crystal, case, theory, remark, spin-resolved specific resistance (spin up) [fΩ m²], spin-resolved specific resistance (spin down) [fΩ m²]
bcc Mo(110)/Mo(110) interface with 44.5 × 10¹⁴ O atoms/cm² between the two sides, "listed from the bottom up, close-packed rows parallel", PBEsol + Landauer transport, the same calculation in r2SCAN missed its lab check on sharp joins of pure metals; an idealized interface; its magnetic state is unsure; a lower structure may exist, 12.6, 12.6
Mn-doped Σ9 (221)[1-10] symmetric tilt grain boundary in fcc Ir, "substituting for Ir, 1.13 solute atoms per nm²", LDA + Landauer transport, the same calculation in r2SCAN missed its lab check on pure metals' clean boundaries; what a magnetic solute adds depends strongly on the functional; may not be converged, 1.22, 1.33
Co at the Σ7 (111) twist grain boundary in fcc Cu, "substituting for Cu, 2.58 solute atoms per nm²", r2SCAN + Landauer transport, this method missed its lab check on pure metals' clean boundaries; the solute hardly binds there; the solute's site lies off the boundary plane; the solute changed the boundary's structure; the functionals differ widely on the added resistance; what a magnetic solute adds depends strongly on the functional; may not be converged, 0.219, 0.414
Σ5 (210)[001] symmetric tilt grain boundary of Cu3Au-type Al₃Sc with substitutional Mn on Sc sites, 2.68 solute atoms per nm², PBEsol + Landauer transport, the same calculation in r2SCAN missed its lab check on pure metals' clean boundaries; what a magnetic solute adds depends strongly on the functional; may not be converged, 4.07, 3.62